Calculated properties

Calculations on Y3PdAl5 (space group P-62m) with PET-MAD-S 1.6 (machine-learned potential) yield a stiffness matrix element C44 of 72.75 GPa, a Hill-averaged Poisson ratio of 0.213, a longitudinal sound velocity v$_{l}$ (polycrystalline) of 5.678 km s⁻¹, a polycrystalline shear wave velocity of 3.430 km s⁻¹ and a θ$_{D}$ from the mean sound velocity of 411.6 K.
With PET-OMAD-S (machine-learned potential), we obtain for ordered Zr$_{0.5}$Hf$_{0.5}$O$_{2}$ (space group I4$_{1}$/a) a stiffness matrix element C44 of 34.97 GPa, a highest phonon frequency at q = 0 for the cell used in the calculation of 690.2 cm⁻¹ and a Hill-averaged Poisson ratio of 0.316.
With SevenNet-l3i5 (machine-learned potential), we obtain for Nb$_{3}$ZrC$_{4}$ (space group I4/mmm) a stiffness matrix element C44 of 124.9 GPa, a Hill-averaged Poisson ratio of 0.251, a longitudinal sound velocity v$_{l}$ (polycrystalline) of 8.144 km s⁻¹, a polycrystalline shear wave velocity of 4.694 km s⁻¹ and a θ$_{D}$ from the mean sound velocity of 681.2 K.
Calculations on YAl2CNO (space group R-3m) with MACE-MPA-0 (machine-learned potential) yield a stiffness matrix element C44 of 109.5 GPa, a Hill-averaged Poisson ratio of 0.217, a longitudinal sound velocity v$_{l}$ (polycrystalline) of 8.350 km s⁻¹, a polycrystalline shear wave velocity of 5.020 km s⁻¹ and a θ$_{D}$ from the mean sound velocity of 714.4 K.
With PET-OMat-S (machine-learned potential), we obtain for Al$_{3}$Ru$_{4}$Ge (space group P4/mmm) a stiffness matrix element C44 of 88.13 GPa, a Hill-averaged Poisson ratio of 0.300, a longitudinal sound velocity v$_{l}$ (polycrystalline) of 6.141 km s⁻¹, a polycrystalline shear wave velocity of 3.282 km s⁻¹ and a θ$_{D}$ from the mean sound velocity of 456.9 K.
Calculations on LaH2I (space group P-3m1) with PET-MAD-S 1.6+D3(BJ) (machine-learned potential) yield a stiffness matrix element C44 of 8.29 GPa and a Hill-averaged Poisson ratio of 0.242.
With PET-OMat-S (machine-learned potential), we obtain for Rh$_{2}$Ru$_{4}$NbTa (space group P4/mmm) a stiffness matrix element C44 of 166.3 GPa, a Hill-averaged Poisson ratio of 0.298, a longitudinal sound velocity v$_{l}$ (polycrystalline) of 5.724 km s⁻¹, a polycrystalline shear wave velocity of 3.069 km s⁻¹ and a θ$_{D}$ from the mean sound velocity of 415.7 K.
With hybrid DFT (HSE06), we obtain for AlCu$_{2}$Pd (space group F$\bar{4}$3m) a stiffness matrix element C44 of 84.54 GPa and a Hill-averaged Poisson ratio of 0.403.
Calculations on Sr$_{3}$Ca$_{3}$As$_{4}$P$_{2}$ (space group P$\bar{6}$2m) with MACE-MPA-0 (machine-learned potential) yield a stiffness matrix element C44 of 26.01 GPa, a Hill-averaged Poisson ratio of 0.252, a longitudinal sound velocity v$_{l}$ (polycrystalline) of 4.664 km s⁻¹, a polycrystalline shear wave velocity of 2.685 km s⁻¹ and a θ$_{D}$ from the mean sound velocity of 292.6 K.
With PET-OMAD-S+D3(BJ) (machine-learned potential), we obtain for LiBeP (space group R-3m) a stiffness matrix element C44 of 52.58 GPa, a Hill-averaged Poisson ratio of 0.182, a longitudinal sound velocity v$_{l}$ (polycrystalline) of 8.674 km s⁻¹, a polycrystalline shear wave velocity of 5.406 km s⁻¹ and a θ$_{D}$ from the mean sound velocity of 763.7 K.
With MACE-MPA-0 (machine-learned potential), we obtain for Ir$_{3}$Ti (space group P6$_{3}$/mmc) a stiffness matrix element C44 of 104.6 GPa, a Hill-averaged Poisson ratio of 0.306, a longitudinal sound velocity v$_{l}$ (polycrystalline) of 5.237 km s⁻¹, a polycrystalline shear wave velocity of 2.771 km s⁻¹ and a θ$_{D}$ from the mean sound velocity of 378.5 K.
Calculations on Al$_{2}$In$_{3}$SbAs$_{4}$ (space group R3m) with DFT (PBEsol) yield a stiffness matrix element C44 of 24.01 GPa, a Hill-averaged Poisson ratio of 0.295, an estimated Vickers hardness (empirical correlation) of 4.093 GPa, a longitudinal sound velocity v$_{l}$ (polycrystalline) of 4.310 km s⁻¹, a polycrystalline shear wave velocity of 2.325 km s⁻¹ and a θ$_{D}$ from the mean sound velocity of 257.1 K.
Calculations on GaZrSc$_{2}$C (space group P4/mmm) with PET-OMat-S (machine-learned potential) yield a stiffness matrix element C44 of 75.38 GPa, a Hill-averaged Poisson ratio of 0.187, a longitudinal sound velocity v$_{l}$ (polycrystalline) of 6.864 km s⁻¹, a polycrystalline shear wave velocity of 4.258 km s⁻¹ and a θ$_{D}$ from the mean sound velocity of 533.1 K.
With MACE-MPA-0 (machine-learned potential), we obtain for CoFeSi$_{2}$ (space group P4/mmm) a stiffness matrix element C44 of 152.4 GPa, a Hill-averaged Poisson ratio of 0.322, a longitudinal sound velocity v$_{l}$ (polycrystalline) of 8.588 km s⁻¹, a polycrystalline shear wave velocity of 4.399 km s⁻¹ and a θ$_{D}$ from the mean sound velocity of 675.7 K.
With DFT (PBEsol), we obtain for LiZrIrSn (space group F-43m) a stiffness matrix element C44 of 105.5 GPa, a Hill-averaged Poisson ratio of 0.279, a longitudinal sound velocity v$_{l}$ (polycrystalline) of 5.002 km s⁻¹, a polycrystalline shear wave velocity of 2.771 km s⁻¹ and a θ$_{D}$ from the mean sound velocity of 361.0 K.
Calculations on CuCo$_{2}$MnN (space group P4/mmm) with PET-OMat-S (machine-learned potential) yield a stiffness matrix element C44 of 68.49 GPa, a Hill-averaged Poisson ratio of 0.229, a longitudinal sound velocity v$_{l}$ (polycrystalline) of 5.616 km s⁻¹, a polycrystalline shear wave velocity of 3.330 km s⁻¹ and a θ$_{D}$ from the mean sound velocity of 504.0 K.